Relaxed structures from a DFT study of an As vacancy near the interface of pseudomorphic Al0.25Ga0.75As on GaAs(001)

They can include metastable forms and reference structures, such as a clean host or a free molecule. Learned potentials proposed many of the starting structures, and made any amorphous part.

A periodic cell (Al12As95Ga84, charge +1), relaxed in HSE06:
191
Lattice="11.3359 0 0 0 11.3359 0 0 0 34.0223" pbc="T T T"
As 1.407 1.402 0.688
As 7.076 1.405 0.691
As 4.25 4.246 0.69
As 9.916 4.245 0.691
As 1.408 7.072 0.692
As 7.075 7.071 0.69
As 4.248 9.913 0.69
As 9.918 9.914 0.69
Ga 5.665 2.83 2.113
Ga 11.333 2.829 2.112
Ga 2.832 5.664 2.114
Ga 8.499 5.664 2.113
Ga 5.665 8.498 2.113
Ga 11.333 8.498 2.113
Ga 2.83 11.331 2.113
Ga 8.5 11.332 2.113
As 4.246 1.417 3.531
As 9.914 1.417 3.532
As 1.412 4.251 3.532
As 7.08 4.251 3.532
As 4.246 7.085 3.532
As 9.914 7.085 3.532
As 1.412 9.919 3.532
As 7.08 9.919 3.532
Ga 11.334 0.005 4.95
Ga 8.5 2.839 4.95
Ga 5.666 5.673 4.95
Ga 5.666 0.006 4.95
Ga 2.832 2.839 4.95
Ga 11.334 5.674 4.951
Ga 2.831 8.507 4.95
Ga 8.501 8.507 4.951
As 1.413 1.426 6.37
As 7.08 1.427 6.372
As 4.247 4.26 6.371
As 9.914 4.261 6.371
As 1.412 7.096 6.374
As 7.081 7.094 6.37
As 4.246 9.929 6.371
As 9.916 9.929 6.372
Ga 2.832 0.015 7.788
Ga 8.501 0.015 7.787
Ga -0.001 2.848 7.785
Ga 5.667 2.849 7.79
Ga 2.833 5.682 7.787
Ga 8.5 5.683 7.788
Ga 5.666 8.516 7.785
Ga 11.335 8.519 7.793
As 4.246 1.436 9.211
As 9.915 1.438 9.209
As 1.413 4.269 9.207
As 7.082 4.271 9.214
As 4.249 7.104 9.21
As 9.914 7.104 9.212
As 1.414 9.943 9.218
As 7.081 9.937 9.207
Ga 5.667 0.021 10.621
Ga 11.334 0.033 10.631
Ga 2.832 2.858 10.624
Ga 8.505 2.859 10.626
Ga 0 5.689 10.622
Ga 5.669 5.695 10.629
Ga 2.836 8.524 10.625
Ga 8.497 8.525 10.625
As 7.083 1.441 12.043
As 4.245 4.28 12.048
As 1.415 7.109 12.045
As 9.916 9.945 12.046
As 1.408 1.462 12.061
As 9.918 4.282 12.053
As 7.081 7.116 12.059
As 4.253 9.945 12.05
Ga 2.826 0.027 13.449
Ga 5.672 2.867 13.449
Ga 8.505 0.033 13.456
Ga 0.003 2.892 13.488
Ga 2.833 5.701 13.463
Ga 8.508 5.704 13.468
Ga 5.667 8.536 13.477
Ga 11.332 8.527 13.455
As 4.242 1.451 14.865
As 9.919 1.451 14.884
As 1.4 4.343 14.929
As 7.083 4.285 14.877
As 4.236 7.121 14.897
As 9.926 7.122 14.898
As 1.415 9.943 14.874
As 7.109 9.944 14.897
Ga 5.682 0.05 16.259
Ga 2.844 2.894 16.266
Ga 8.508 2.879 16.286
Ga 5.667 5.702 16.287
Ga 2.778 8.502 16.311
Ga 8.535 8.533 16.332
Ga 11.305 11.324 16.278
Ga 0.011 5.796 16.394
As 1.372 1.464 17.671
As 7.068 1.467 17.693
As 4.234 4.304 17.712
As 9.928 4.288 17.719
As 7.088 7.107 17.714
As 4.276 9.901 17.682
As 9.957 9.941 17.776
As 1.354 7.287 17.897
Ga 3.079 0.274 18.856
Ga 8.487 0.042 19.077
Ga 5.686 2.904 19.106
Ga 11.314 2.858 19.145
Ga 2.777 5.707 19.104
Ga 8.537 5.723 19.127
Ga 5.711 8.535 19.144
Ga 0.104 8.905 19.527
As 9.942 1.367 20.523
As 1.419 4.253 20.544
As 7.13 4.262 20.539
As 4.272 7.067 20.508
As 9.96 7.146 20.545
As 7.131 9.922 20.544
As 4.287 1.454 20.564
Al 0.028 11.015 21.652
Al 11.305 5.653 21.925
Al 5.698 11.31 21.926
Ga 2.781 2.797 21.971
Ga 8.522 2.793 21.958
Al 5.67 5.619 21.964
Ga 8.492 8.446 21.988
Ga 3.028 8.261 22.185
As 1.354 1.224 23.2
As 9.94 9.889 23.326
As 7.078 1.393 23.361
As 4.236 4.208 23.361
As 9.926 4.224 23.357
As 1.366 7.03 23.403
As 7.062 7.036 23.382
As 4.269 9.937 23.38
Ga 11.331 2.717 24.695
Ga 5.661 2.804 24.793
Ga 2.839 5.606 24.815
Ga 8.5 5.626 24.796
Ga 5.675 8.457 24.814
Ga 11.311 8.5 24.809
Ga 2.784 11.323 24.772
Ga 8.519 11.313 24.758
As 4.23 1.383 26.186
As 9.919 1.381 26.189
As 1.392 4.158 26.156
As 7.078 4.218 26.207
As 4.237 7.054 26.213
As 9.912 7.052 26.204
As 1.413 9.893 26.212
As 7.099 9.897 26.188
Ga 2.826 2.8 27.625
Ga 8.502 2.803 27.625
Al 5.665 5.639 27.624
Al 11.334 5.611 27.59
Ga 2.825 8.474 27.642
Ga 8.498 8.472 27.633
Al 5.66 11.306 27.601
Al 11.33 11.31 27.622
As 1.405 1.387 29.038
As 7.072 1.383 29.024
As 4.245 4.228 29.031
As 9.92 4.227 29.031
As 1.4 7.035 29.021
As 7.073 7.057 29.038
As 4.254 9.899 29.032
As 9.917 9.899 29.035
Ga 5.664 2.809 30.454
Ga 11.332 2.812 30.463
Ga 2.828 5.644 30.459
Ga 8.5 5.645 30.458
Ga 5.664 8.482 30.464
Ga 11.33 8.47 30.452
Ga 2.832 11.314 30.46
Ga 8.494 11.314 30.459
As 4.246 1.399 31.876
As 9.91 1.399 31.876
As 1.411 4.233 31.879
As 7.079 4.231 31.873
As 4.243 7.066 31.875
As 9.912 7.065 31.877
As 1.411 9.894 31.87
As 7.079 9.902 31.879
Ga 2.831 2.82 33.303
Ga 8.498 2.821 33.302
Al 5.665 5.654 33.29
Al 11.333 5.655 33.295
Ga 2.83 8.488 33.302
Ga 8.499 8.488 33.303
Al 5.664 11.323 33.294
Al 11.333 11.319 33.288

A periodic cell (Al12As95Ga84, charge -1), relaxed in HSE06:
191
Lattice="11.3359 0 0 0 11.3359 0 0 0 34.0223" pbc="T T T"
As 1.416 1.409 0.681
As 7.085 1.411 0.684
As 4.258 4.253 0.683
As 9.925 4.251 0.684
As 1.417 7.079 0.683
As 7.083 7.077 0.683
As 4.257 9.919 0.683
As 9.927 9.92 0.681
Ga 0.001 2.832 2.108
Ga 5.67 2.833 2.108
Ga 2.835 5.667 2.109
Ga 8.503 5.666 2.108
Ga 0.001 8.501 2.108
Ga 5.669 8.501 2.109
Ga 2.835 11.334 2.108
Ga 8.504 11.334 2.108
As 4.246 1.422 3.53
As 9.914 1.422 3.531
As 1.412 4.256 3.53
As 7.08 4.256 3.531
As 4.246 7.09 3.532
As 9.914 7.09 3.53
As 1.412 9.924 3.531
As 7.08 9.924 3.53
Ga 5.66 0.007 4.956
Ga 11.329 0.007 4.955
Ga 2.828 2.841 4.955
Ga 8.495 2.841 4.956
Ga 5.661 5.675 4.955
Ga 11.329 5.676 4.956
Ga 2.827 8.509 4.957
Ga 8.495 8.508 4.955
As 1.404 1.43 6.375
As 7.072 1.43 6.376
As 4.239 4.264 6.375
As 9.906 4.264 6.376
As 1.403 7.099 6.378
As 7.072 7.097 6.375
As 4.237 9.933 6.378
As 9.906 9.932 6.375
Ga 2.816 0.016 7.806
Ga 8.487 0.014 7.802
Ga 5.653 2.85 7.804
Ga 11.322 2.849 7.802
Ga 2.821 5.682 7.802
Ga 8.486 5.683 7.804
Ga 5.654 8.515 7.802
Ga 11.32 8.52 7.806
As 4.229 1.44 9.222
As 9.899 1.437 9.219
As 1.398 4.271 9.219
As 7.064 4.272 9.225
As 4.232 7.104 9.22
As 9.896 7.107 9.222
As 1.39 9.946 9.228
As 7.065 9.938 9.219
Ga 5.644 0.019 10.646
Ga 8.482 2.854 10.649
Ga 11.316 5.692 10.646
Ga 2.811 8.525 10.645
Ga 11.306 0.03 10.663
Ga 2.811 2.858 10.654
Ga 5.645 5.691 10.656
Ga 8.478 8.525 10.654
As 7.058 1.44 12.061
As 1.388 1.455 12.076
As 4.218 4.283 12.074
As 9.896 4.278 12.061
As 1.39 7.115 12.061
As 7.053 7.117 12.074
As 4.221 9.946 12.062
As 9.881 9.948 12.076
Ga 2.797 0.02 13.495
Ga 8.449 0.022 13.513
Ga 5.637 2.853 13.487
Ga 11.314 2.886 13.513
Ga 2.8 5.708 13.506
Ga 8.483 5.699 13.487
Ga 5.629 8.536 13.507
Ga 11.316 8.539 13.494
As 4.214 1.441 14.9
As 9.898 1.438 14.895
As 1.379 4.324 14.944
As 7.052 4.284 14.887
As 4.194 7.142 14.931
As 9.895 7.122 14.9
As 1.395 9.941 14.92
As 7.013 9.956 14.945
Ga 11.308 0.028 16.342
Ga 2.796 2.854 16.321
Ga 8.476 2.86 16.295
Ga 5.63 5.706 16.305
Ga 8.483 8.54 16.322
Ga 5.546 0.009 16.397
Ga 11.326 5.79 16.396
Ga 2.789 8.547 16.416
As 1.424 1.416 17.741
As 7.043 1.449 17.7
As 4.219 4.29 17.718
As 9.886 4.293 17.699
As 7.046 7.118 17.718
As 9.921 9.912 17.742
As 1.316 7.26 17.901
As 4.076 10.021 17.902
Ga 8.492 0.029 19.071
Ga 11.307 2.845 19.071
Ga 5.656 2.869 19.123
Ga 2.752 5.689 19.111
Ga 8.467 5.681 19.123
Ga 5.647 8.584 19.111
Ga 2.52 0.012 19.552
Ga 11.326 8.815 19.553
As 10.023 1.314 20.482
As 4.287 1.454 20.532
As 1.422 4.209 20.537
As 7.134 4.202 20.538
As 4.295 7.041 20.494
As 9.883 7.049 20.532
As 7.127 9.914 20.538
Al 0.403 10.935 21.244
Al 5.71 0.022 21.891
Ga 8.595 2.741 21.922
Al 11.314 5.625 21.891
Ga 2.851 2.787 21.975
Al 5.719 5.617 21.953
Ga 8.55 8.485 21.975
Ga 3.089 8.245 22.182
As 1.371 1.226 23.162
As 10.11 9.966 23.162
As 7.133 1.379 23.353
As 4.275 4.234 23.366
As 9.957 4.203 23.353
As 1.384 7.029 23.369
As 7.103 7.062 23.366
As 4.305 9.952 23.368
Ga 2.799 0.016 24.728
Ga 0.054 2.702 24.664
Ga 11.319 8.537 24.728
Ga 8.633 11.282 24.664
Ga 5.706 2.805 24.76
Ga 2.864 5.625 24.791
Ga 8.53 5.63 24.76
Ga 5.71 8.472 24.79
As 1.422 4.173 26.145
As 7.162 9.914 26.145
As 4.269 1.385 26.166
As 9.957 1.379 26.168
As 7.109 4.227 26.193
As 4.264 7.072 26.202
As 9.95 7.067 26.166
As 1.438 9.898 26.179
Ga 2.861 2.807 27.59
Ga 8.535 2.801 27.586
Al 0.026 5.627 27.56
Al 5.689 5.647 27.598
Ga 2.845 8.491 27.61
Ga 8.529 8.475 27.59
Al 0.025 11.311 27.591
Al 5.709 11.31 27.56
As 1.434 1.394 29.018
As 7.101 1.391 29.008
As 4.27 4.235 29.017
As 9.945 4.235 29.008
As 1.424 7.05 29.007
As 7.101 7.066 29.018
As 4.286 9.912 29.007
As 9.942 9.902 29.017
Ga 0.019 2.818 30.434
Ga 5.687 2.814 30.432
Ga 8.521 5.649 30.432
Ga 2.848 5.651 30.436
Ga 0.014 8.476 30.433
Ga 5.685 8.488 30.436
Ga 2.859 11.321 30.433
Ga 8.518 11.317 30.434
As 4.265 1.407 31.866
As 9.93 1.405 31.861
As 1.427 4.24 31.866
As 7.097 4.239 31.86
As 4.261 7.074 31.862
As 9.929 7.071 31.866
As 1.431 9.904 31.856
As 7.096 9.909 31.866
Ga 2.844 2.825 33.287
Ga 8.512 2.824 33.285
Al 0.009 5.658 33.282
Al 5.678 5.658 33.276
Ga 2.843 8.493 33.286
Ga 8.511 8.492 33.287
Al 0.012 11.324 33.273
Al 5.678 11.327 33.282

A periodic cell (Al12As95Ga84, charge -1), relaxed in HSE06:
191
Lattice="11.3359 0 0 0 11.3359 0 0 0 34.0223" pbc="T T T"
As 1.413 1.412 0.679
As 7.082 1.414 0.68
As 4.256 4.255 0.68
As 9.921 4.253 0.68
As 1.413 7.082 0.68
As 7.08 7.08 0.68
As 4.252 9.921 0.677
As 9.925 9.923 0.677
Ga 2.834 -0.001 2.105
Ga 8.504 0 2.105
Ga 0 2.833 2.106
Ga 5.669 2.835 2.106
Ga 2.835 5.669 2.106
Ga 8.502 5.668 2.106
Ga 0 8.503 2.105
Ga 5.667 8.502 2.105
As 4.251 1.417 3.53
As 9.919 1.417 3.532
As 1.417 4.252 3.531
As 7.085 4.252 3.531
As 4.251 7.086 3.532
As 9.919 7.086 3.53
As 1.417 9.92 3.531
As 7.085 9.92 3.531
Ga 0.001 0.001 4.957
Ga 5.667 0.001 4.957
Ga 2.835 2.835 4.957
Ga 8.502 2.835 4.957
Ga 0 5.67 4.957
Ga 5.669 5.669 4.957
Ga 2.834 8.504 4.958
Ga 8.504 8.503 4.957
As 1.417 1.419 6.38
As 7.085 1.419 6.38
As 4.253 4.252 6.38
As 9.918 4.254 6.38
As 1.418 7.087 6.38
As 7.086 7.086 6.38
As 4.249 9.922 6.382
As 9.922 9.92 6.382
Ga 2.831 0.003 7.813
Ga 8.502 0.002 7.807
Ga 0 2.836 7.806
Ga 5.669 2.836 7.811
Ga 2.836 5.67 7.807
Ga 8.502 5.67 7.81
Ga 0.005 8.504 7.813
Ga 5.669 8.504 7.807
As 4.251 1.42 9.231
As 9.918 1.421 9.227
As 1.418 4.254 9.226
As 7.085 4.254 9.235
As 4.253 7.087 9.228
As 9.919 7.087 9.231
As 1.417 9.923 9.24
As 7.086 9.921 9.227
Ga 5.668 0 10.659
Ga 11.324 0.003 10.666
Ga 2.832 2.839 10.658
Ga 8.504 2.835 10.663
Ga 0.004 5.67 10.658
Ga 5.668 5.673 10.664
Ga 2.848 8.506 10.664
Ga 8.504 8.508 10.659
As 1.42 1.415 12.074
As 7.084 1.415 12.078
As 9.927 4.249 12.079
As 4.244 4.26 12.08
As 1.415 7.097 12.071
As 7.088 7.094 12.08
As 4.273 9.914 12.091
As 9.898 9.93 12.092
Ga 0.004 2.824 13.512
Ga 5.661 2.83 13.498
Ga 2.831 5.69 13.509
Ga 8.511 5.678 13.499
Ga 0.006 8.521 13.503
Ga 5.704 8.512 13.545
Ga 2.831 11.325 13.502
Ga 8.468 11.333 13.544
As 4.252 1.399 14.911
As 9.927 1.393 14.93
As 1.417 4.261 14.914
As 7.087 4.254 14.894
As 4.244 7.117 14.931
As 9.92 7.111 14.913
As 1.419 9.922 14.931
As 7.085 9.924 15.028
Ga 2.839 2.822 16.317
Ga 8.491 2.821 16.314
Ga 5.681 5.687 16.311
Ga 11.33 5.692 16.327
Ga 2.843 8.537 16.397
Ga 8.602 8.53 16.442
Ga 0.005 11.321 16.392
Ga 5.562 11.31 16.445
As 1.413 1.448 17.748
As 7.108 1.378 17.737
As 4.297 4.216 17.694
As 9.877 4.291 17.701
As 7.058 7.13 17.739
As 1.435 7.067 17.758
As 10.129 9.84 17.938
As 4.034 10.02 17.95
Ga 5.693 2.811 19.133
Ga 11.307 2.884 19.087
Ga 2.872 5.613 19.09
Ga 8.472 5.693 19.132
Ga 5.601 8.549 19.136
Ga 8.558 11.297 19.14
Ga 2.402 0.083 19.601
Ga 0.377 8.424 19.564
As 9.962 1.419 20.516
As 4.249 1.452 20.546
As 1.42 4.25 20.539
As 7.085 4.251 20.542
As 4.208 7.078 20.517
As 7.084 9.919 20.546
As 9.916 7.043 20.561
Al 0.395 0.043 21.571
Ga 2.384 8.423 21.552
Ga 8.495 2.793 21.947
Al 5.671 5.702 21.941
Ga 8.56 8.534 21.941
Al 5.599 11.304 21.929
Ga 2.883 2.88 21.97
Al 11.29 5.605 21.967
As 4.037 9.83 23.137
As 10.131 10.006 23.147
As 1.44 1.431 23.322
As 7.064 1.367 23.334
As 1.376 7.036 23.343
As 7.096 7.12 23.335
As 9.881 4.21 23.38
As 4.294 4.289 23.381
Ga 5.564 8.523 24.64
Ga 8.601 11.316 24.645
Ga 11.331 8.524 24.699
Ga 2.842 11.305 24.691
Ga 5.686 2.815 24.764
Ga 11.33 2.805 24.754
Ga 2.843 5.681 24.764
Ga 8.484 5.68 24.764
As 7.084 9.918 26.056
As 4.246 1.39 26.154
As 9.922 1.391 26.176
As 1.415 4.243 26.168
As 7.084 4.248 26.19
As 4.25 7.108 26.175
As 9.92 7.108 26.155
As 1.417 9.919 26.158
Ga 8.464 8.506 27.543
Al 5.7 11.326 27.535
Ga 2.833 2.816 27.576
Ga 8.508 2.824 27.589
Al -0.001 5.677 27.566
Al 5.66 5.673 27.581
Ga 2.828 8.515 27.588
Al 0.005 11.318 27.582
As 1.412 1.405 29.009
As 7.08 1.404 29.002
As 4.248 4.249 29.001
As 9.93 4.257 29.002
As 1.411 7.082 29.006
As 7.077 7.084 29.004
As 4.276 9.93 28.991
As 9.9 9.912 28.991
Ga 0.003 2.834 30.426
Ga 5.667 2.83 30.42
Ga 2.83 5.665 30.425
Ga 8.503 5.668 30.421
Ga 5.666 8.504 30.425
Ga 11.322 8.499 30.418
Ga 2.847 11.334 30.42
Ga 8.502 11.331 30.425
As 1.416 9.917 31.844
As 4.253 1.417 31.859
As 9.919 1.416 31.854
As 7.084 4.25 31.851
As 1.416 4.25 31.86
As 4.25 7.083 31.854
As 9.917 7.082 31.859
As 7.084 9.918 31.86
Al 0.004 -0.001 33.267
Al 5.669 0 33.275
Ga 2.835 2.833 33.282
Ga 8.501 2.833 33.278
Al -0.001 5.667 33.275
Al 5.668 5.667 33.27
Ga 2.83 8.501 33.275
Ga 8.501 8.501 33.281

A periodic cell (Al12As95Ga84, charge -2, net moment 1 μB), relaxed in HSE06:
191
Lattice="11.3359 0 0 0 11.3359 0 0 0 34.0223" pbc="T T T"
As 1.42 1.407 0.68
As 7.088 1.409 0.683
As 4.26 4.25 0.682
As 9.927 4.248 0.683
As 1.419 7.076 0.683
As 7.086 7.076 0.682
As 4.26 9.917 0.683
As 9.929 9.916 0.68
Ga 0.004 2.83 2.105
Ga 5.672 2.831 2.106
Ga 2.837 5.665 2.106
Ga 8.505 5.664 2.106
Ga 0.003 8.499 2.106
Ga 5.671 8.499 2.106
Ga 2.837 11.333 2.106
Ga 8.506 11.332 2.105
As 4.248 1.421 3.53
As 9.916 1.42 3.53
As 1.413 4.255 3.53
As 7.081 4.255 3.531
As 4.247 7.089 3.531
As 9.915 7.088 3.53
As 1.413 9.923 3.53
As 7.081 9.923 3.53
Ga 5.662 0.006 4.956
Ga 11.33 0.006 4.955
Ga 2.829 2.84 4.955
Ga 8.496 2.84 4.956
Ga 5.662 5.674 4.955
Ga 11.33 5.674 4.957
Ga 2.828 8.508 4.957
Ga 8.496 8.507 4.955
As 1.404 1.43 6.375
As 7.072 1.43 6.377
As 4.239 4.264 6.376
As 9.906 4.264 6.377
As 1.404 7.099 6.379
As 7.072 7.097 6.376
As 4.237 9.932 6.378
As 9.906 9.932 6.375
Ga 2.816 0.017 7.808
Ga 8.487 0.014 7.806
Ga 5.653 2.85 7.807
Ga 11.322 2.849 7.806
Ga 2.82 5.683 7.805
Ga 8.486 5.683 7.807
Ga 5.653 8.516 7.805
Ga 11.32 8.52 7.808
As 4.228 1.44 9.223
As 9.899 1.438 9.221
As 1.397 4.272 9.221
As 7.063 4.273 9.226
As 4.23 7.106 9.223
As 9.895 7.108 9.223
As 1.389 9.947 9.227
As 7.064 9.939 9.222
Ga 5.642 0.021 10.652
Ga 11.306 0.03 10.669
Ga 2.81 2.859 10.66
Ga 8.481 2.855 10.654
Ga 5.644 5.692 10.662
Ga 11.315 5.694 10.652
Ga 2.808 8.528 10.651
Ga 8.477 8.525 10.66
As 7.056 1.442 12.063
As 1.388 1.456 12.079
As 4.218 4.285 12.077
As 9.894 4.28 12.063
As 1.387 7.119 12.064
As 7.051 7.118 12.077
As 4.217 9.949 12.064
As 9.88 9.948 12.079
Ga 2.798 0.025 13.508
Ga 8.449 0.025 13.519
Ga 5.637 2.856 13.498
Ga 11.311 2.887 13.519
Ga 2.798 5.712 13.513
Ga 8.48 5.699 13.498
Ga 5.624 8.537 13.513
Ga 11.311 8.538 13.508
As 4.214 1.449 14.91
As 9.894 1.442 14.898
As 1.375 4.329 14.941
As 7.051 4.284 14.897
As 4.196 7.14 14.935
As 9.887 7.122 14.91
As 1.391 9.945 14.922
As 7.008 9.961 14.941
Ga 2.794 2.871 16.333
Ga 8.475 2.86 16.314
Ga 5.63 5.706 16.326
Ga 8.465 8.542 16.334
Ga 5.555 0.017 16.41
Ga 11.304 0.032 16.353
Ga 11.319 5.781 16.41
Ga 2.787 8.549 16.42
As 1.42 1.431 17.734
As 7.052 1.449 17.721
As 4.215 4.299 17.737
As 9.886 4.284 17.721
As 7.037 7.121 17.737
As 9.905 9.915 17.735
As 1.323 7.244 17.891
As 4.091 10.013 17.891
Ga 8.508 0.031 19.11
Ga 11.305 2.828 19.11
Ga 5.656 2.873 19.142
Ga 8.463 5.68 19.142
Ga 2.785 5.726 19.155
Ga 5.609 8.551 19.155
Ga 2.54 0.002 19.512
Ga 11.333 8.796 19.513
As 10.079 1.257 20.529
As 4.286 1.445 20.537
As 1.422 4.224 20.543
As 9.891 7.051 20.537
As 7.112 9.914 20.544
As 7.11 4.226 20.56
As 4.183 7.153 20.586
Al 0.567 10.77 21.247
Al 5.688 0.004 21.926
Ga 8.607 2.729 21.909
Al 11.332 5.649 21.926
Al 5.658 5.677 21.943
Ga 2.676 8.659 21.942
Ga 2.846 2.787 21.976
Ga 8.55 8.491 21.976
As 1.39 1.204 23.162
As 10.131 9.947 23.163
As 7.142 1.375 23.347
As 9.961 4.194 23.346
As 4.277 4.234 23.363
As 1.423 7.048 23.359
As 7.103 7.059 23.363
As 4.288 9.913 23.358
Ga 0.068 2.692 24.649
Ga 8.643 11.268 24.65
Ga 2.848 0.009 24.714
Ga 5.713 2.803 24.749
Ga 8.533 5.623 24.749
Ga 11.327 8.489 24.714
Ga 2.857 5.64 24.764
Ga 5.696 8.479 24.764
As 1.431 4.171 26.139
As 7.165 9.905 26.139
As 4.282 1.391 26.175
As 9.965 1.371 26.16
As 7.112 4.224 26.191
As 4.27 7.066 26.194
As 9.945 7.054 26.175
As 1.442 9.894 26.159
Ga 2.864 2.807 27.582
Ga 8.542 2.794 27.571
Al 0.03 5.615 27.551
Al 5.69 5.646 27.59
Ga 2.846 8.49 27.586
Ga 8.529 8.472 27.582
Al 0.037 11.3 27.575
Al 5.721 11.306 27.552
As 1.439 1.388 29.014
As 7.109 1.387 29.007
As 4.274 4.233 29.018
As 9.949 4.227 29.007
As 1.429 7.046 29
As 7.103 7.062 29.018
As 4.29 9.907 29
As 9.948 9.897 29.014
Ga 0.024 2.81 30.426
Ga 5.692 2.811 30.423
Ga 8.525 5.644 30.423
Ga 2.851 5.65 30.428
Ga 0.02 8.472 30.422
Ga 5.686 8.485 30.428
Ga 2.864 11.316 30.423
Ga 8.526 11.312 30.426
As 4.269 1.403 31.863
As 9.935 1.401 31.863
As 1.43 4.237 31.864
As 7.1 4.236 31.86
As 4.264 7.072 31.863
As 9.933 7.067 31.863
As 1.435 9.901 31.855
As 7.099 9.906 31.864
Ga 2.848 2.822 33.28
Ga 8.515 2.821 33.279
Al 0.012 5.655 33.276
Al 5.68 5.656 33.272
Ga 2.845 8.49 33.281
Ga 8.514 8.489 33.28
Al 0.016 11.32 33.27
Al 5.681 11.324 33.276

A periodic cell (Al12As95Ga84, charge -3), relaxed in HSE06:
191
Lattice="11.3359 0 0 0 11.3359 0 0 0 34.0223" pbc="T T T"
As 1.424 1.405 0.682
As 7.091 1.406 0.685
As 4.263 4.247 0.684
As 9.931 4.246 0.685
As 1.422 7.073 0.686
As 7.09 7.074 0.684
As 4.264 9.915 0.686
As 9.932 9.913 0.682
Ga 0.007 2.828 2.104
Ga 5.674 2.829 2.105
Ga 2.84 5.662 2.105
Ga 8.508 5.662 2.105
Ga 0.005 8.496 2.105
Ga 5.674 8.497 2.105
Ga 2.841 11.331 2.105
Ga 8.509 11.329 2.104
As 4.248 1.421 3.53
As 9.916 1.42 3.529
As 1.414 4.255 3.53
As 7.082 4.254 3.53
As 4.248 7.089 3.53
As 9.916 7.088 3.53
As 1.414 9.922 3.53
As 7.082 9.922 3.53
Ga 5.662 0.006 4.955
Ga 11.33 0.006 4.954
Ga 2.828 2.841 4.954
Ga 8.497 2.84 4.955
Ga 5.662 5.674 4.954
Ga 11.33 5.674 4.955
Ga 2.828 8.508 4.956
Ga 8.495 8.508 4.954
As 1.402 1.433 6.372
As 7.07 1.432 6.375
As 4.237 4.267 6.373
As 9.904 4.266 6.375
As 1.402 7.101 6.376
As 7.07 7.1 6.374
As 4.235 9.935 6.376
As 9.903 9.935 6.372
Ga 2.813 0.02 7.805
Ga 8.484 0.017 7.805
Ga 5.65 2.853 7.805
Ga 11.319 2.852 7.805
Ga 2.817 5.686 7.805
Ga 8.483 5.686 7.805
Ga 5.65 8.519 7.805
Ga 11.316 8.523 7.805
As 4.223 1.445 9.218
As 9.893 1.443 9.218
As 1.392 4.277 9.219
As 7.057 4.279 9.22
As 4.224 7.112 9.22
As 9.891 7.113 9.218
As 7.059 9.944 9.219
As 1.383 9.953 9.219
Ga 2.799 8.537 10.648
Ga 5.636 0.027 10.652
Ga 11.301 0.035 10.667
Ga 2.805 2.864 10.66
Ga 8.474 2.862 10.653
Ga 5.638 5.698 10.66
Ga 11.309 5.7 10.652
Ga 8.472 8.531 10.66
As 1.38 1.462 12.073
As 7.046 1.452 12.057
As 4.211 4.292 12.07
As 9.884 4.29 12.057
As 1.378 7.13 12.058
As 7.044 7.125 12.07
As 4.206 9.959 12.058
As 9.874 9.956 12.073
Ga 2.79 0.036 13.512
Ga 8.441 0.035 13.515
Ga 5.629 2.866 13.502
Ga 11.301 2.894 13.515
Ga 2.791 5.723 13.507
Ga 8.471 5.707 13.502
Ga 5.612 8.545 13.507
Ga 11.3 8.546 13.512
As 4.203 1.465 14.911
As 9.879 1.456 14.889
As 1.363 4.343 14.922
As 7.042 4.294 14.899
As 4.194 7.142 14.927
As 9.871 7.133 14.911
As 1.382 9.954 14.92
As 6.992 9.973 14.922
Ga 11.288 0.048 16.35
Ga 2.779 2.9 16.331
Ga 8.464 2.872 16.327
Ga 5.622 5.714 16.343
Ga 8.436 8.557 16.33
Ga 5.552 0.028 16.407
Ga 11.308 5.783 16.407
Ga 2.785 8.551 16.413
As 1.397 1.47 17.709
As 7.039 1.461 17.727
As 9.876 4.297 17.727
As 7.022 7.136 17.75
As 9.866 9.939 17.708
As 4.2 4.315 17.75
As 1.32 7.239 17.869
As 4.097 10.016 17.869
Ga 8.512 0.064 19.136
Ga 11.273 2.824 19.136
Ga 5.638 2.877 19.16
Ga 8.46 5.698 19.16
Ga 2.785 5.755 19.189
Ga 5.581 8.551 19.189
Ga 2.511 0.005 19.433
Ga 11.33 8.826 19.433
As 4.264 1.423 20.528
As 1.417 4.225 20.547
As 9.913 7.072 20.527
As 7.112 9.919 20.547
As 10.099 1.238 20.57
As 7.085 4.251 20.566
As 4.123 7.213 20.647
Al 0.805 10.529 21.222
Ga 8.605 2.732 21.876
Al 0.01 5.663 21.94
Al 5.628 5.709 21.941
Al 5.674 11.327 21.94
Ga 2.839 2.773 21.981
Ga 8.563 8.497 21.981
Ga 2.554 8.784 22.012
As 1.393 1.178 23.157
As 10.159 9.944 23.157
As 7.15 1.372 23.337
As 9.966 4.187 23.337
As 4.284 4.223 23.364
As 1.454 7.017 23.395
As 7.113 7.053 23.365
As 4.32 9.883 23.395
Ga 0.087 2.682 24.632
Ga 8.656 11.25 24.632
Ga 2.875 0.007 24.708
Ga 5.725 2.792 24.741
Ga 8.544 5.612 24.741
Ga 11.33 8.462 24.708
Ga 2.86 5.609 24.782
Ga 5.728 8.477 24.782
As 4.297 1.387 26.188
As 9.974 1.363 26.151
As 1.436 4.149 26.16
As 7.12 4.216 26.193
As 9.95 7.04 26.188
As 4.285 7.052 26.2
As 1.451 9.886 26.154
As 7.188 9.901 26.16
Ga 2.873 2.792 27.589
Ga 8.554 2.783 27.561
Al 0.038 5.604 27.555
Al 5.699 5.638 27.592
Ga 2.854 8.483 27.573
Ga 8.545 8.464 27.589
Al 0.046 11.291 27.563
Al 5.733 11.298 27.555
As 1.445 1.374 29.021
As 7.121 1.383 29.013
As 4.282 4.225 29.026
As 9.954 4.216 29.013
As 1.439 7.041 29.003
As 7.112 7.055 29.026
As 4.296 9.898 29.003
As 9.963 9.892 29.021
Ga 0.031 2.801 30.425
Ga 5.701 2.804 30.424
Ga 2.858 5.645 30.426
Ga 8.533 5.636 30.424
Ga 0.033 8.466 30.423
Ga 5.692 8.479 30.426
Ga 2.871 11.304 30.422
Ga 8.536 11.306 30.425
As 4.275 1.396 31.866
As 9.942 1.395 31.869
As 1.435 4.232 31.866
As 7.106 4.231 31.867
As 4.269 7.067 31.868
As 9.94 7.062 31.866
As 1.442 9.895 31.864
As 7.104 9.902 31.866
Ga 2.853 2.817 33.276
Ga 8.521 2.816 33.279
Al 0.018 5.65 33.276
Al 5.685 5.651 33.273
Ga 2.852 8.485 33.282
Ga 8.519 8.484 33.276
Al 0.022 11.315 33.272
Al 5.687 11.319 33.276
